{"formula": "L21 TiCu₂Al", "case": "substitutional germanium on the titanium site (GeTi), substituted fraction x = 1/8", "xc": "r²SCAN", "lattice parameter a [Å]": 5.988, "average of the 8 shortest interatomic distances from the doping site [Å]": 2.548, "ΔV/V (per-atom volumes) [%]": 0.361}
{"formula": "HfAuIn", "sg": "F-43m", "xc": "r²SCAN", "lattice parameter a [Å]": 6.430}